First-principles data

| crystal | functional | remark | harmonic free energy of adsorption at 10 Pa (200 °C) [eV] | harmonic free energy of adsorption at 10 Pa (300 °C) [eV] | harmonic free energy of adsorption at 10 Pa (400 °C) [eV] |
|---|---|---|---|---|---|
| adsorbed CH2CF2 on Ir(100) | r²SCAN+rVV10//rev-vdW-DF2 | the same calculation in rev-vdW-DF2 missed its lab check on binding energies | -0.65 | -0.39 | -0.13 |